Calculated properties

With HSE06, we obtain for a platinum-for-zinc substitution in wurtzite zinc monoxide [P6_3mc, no. 186] (neutral off-site Pt, 2 unpaired electrons) a minimum platinum–oxygen separation within the combined coordination environment of Pt and its starting site of 2.07 Å, a k_stretch(Pt–O) for the O closest to Pt among those adjacent to it or to its initial site of 7.2 eV/Å², an interatomic distance from Pt to its 2nd nearest O among the neighbours of Pt and of its original site of 2.09 Å, a Pt–O bond-stretching force constant k (2nd closest O among the neighbours of Pt and of its original site) of 7.2 eV/Å², a Pt···O contact distance for the 3rd to 4th closest of the O atoms adjacent to Pt or to its site before relaxation of 2.22 Å and a stretching constant k(Pt–O) for the 3rd–4th nearest O among atoms neighboring Pt or its starting site of 5.2 eV/Å².